1. nickel monosilicide in Pnma, free-standing (010) nanofilm (thickness 1.17 nm), 7 ML thick: PBEsol on rescaled r2SCAN geometries (remark: this method missed its lab check on elements' work functions) electron work function 4.83 eV